Formula & Symmetry & Case & Method & me* [m_e] \\
\hline
CaMgZnN₂ & P2/c & - & DFT-PBE & 0.18 \\
BaSrHf2O6 & P4/mmm & - & DFT (r2SCAN) & 0.49 \\
CdGeO₂ & P4/nmm & - & DFT (LDA) & 0.52 \\
Sr₃ZrHfTiO₉ & Amm2 & biaxially strained by -0.75% in the (100) plane & DFT (LDA) & 0.62 \\